1. Cl4GaLi (P2_1/c): HSE calculated least direct gap 6.06 eV
2. infinite-layer FeO2Sr (P4/mmm): r²SCAN formation energy -2.24 eV per atom
3. AsS5Sc6 (C2/m), (10-1) facet: r²SCAN work function 2.84 eV
4. Co4Fe5Ge (C2/m), (310) facet: r²SCAN work function 4.42 eV
5. AgAsIn2S2 (I-4m2): DD-r2SCANH with spin-orbit coupling calculated band gap 0.83 eV
6. Al4O8Si (C2/m): DD-RSH-CAM calculated band gap 8.89 eV [experimental value: Al4O8Si (mullite, Pbam): band gap = 7.7 eV (single crystal, electron energy loss)]
7. X1-La2O5Si: Boltzmann equation in r2SCAN share of the lattice thermal conductivity that is tunnelling between modes at 300 K by the Boltzmann equation in r2SCAN 15.45 %, ratio of the best direction's lattice thermal conductivity to the worst's at 300 K by the Boltzmann equation in r2SCAN 1.37, lattice thermal conductivity in its worst direction at 300 K by the Boltzmann equation in r2SCAN 2.65 W/(m K), mean width of the phonons, as a share of their frequency, at 300 K by the Boltzmann equation in r2SCAN 2.59 %, mean lattice thermal conductivity in r2SCAN at 300 K 3.09 W/(m K)
8. HfTiC2 (R-3m), (10-14) surface: r²SCAN surface energy 1.77 J/m²
9. NbO4Zr (C2/m): r2SCAN+rVV10 bulk modulus 184 GPa
10. LaTeCl (Pnma): HSE06+D3 volume 27.0 Å³ per atom
11. Na2(O2)Br (C2/c), (101) surface: r2SCAN+rVV10 surface energy 0.25 J/m²
12. O3ScSm (Pnma): Boltzmann equation in r2SCAN share of the lattice thermal conductivity that is tunnelling between modes at 300 K by the Boltzmann equation in r2SCAN 9.57 %, ratio of the best direction's lattice thermal conductivity to the worst's at 300 K by the Boltzmann equation in r2SCAN 1.20, lattice thermal conductivity in its worst direction at 300 K by the Boltzmann equation in r2SCAN 4.12 W/(m K), mean width of the phonons, as a share of their frequency, at 300 K by the Boltzmann equation in r2SCAN 2.64 %, mean lattice thermal conductivity in r2SCAN at 300 K 4.53 W/(m K)
13. InO4Sb (P2_1/c): Slack's formula on r2SCAN's elastic constants lattice thermal conductivity at 300 K by Slack's formula 10.25 W/(m K)
14. Sr2PCl (R-3m): HSE calculated least direct gap 2.32 eV
15. OSn (Cmcm): HSE06 with spin-orbit coupling excess of the least direct gap over the band gap by HSE06 with spin-orbit coupling 0.24 eV, narrowing of HSE06's band gap by spin-orbit coupling 0.01 eV
16. TaNbB (Cmcm), (151) surface: r2SCAN+rVV10 work function 3.88 eV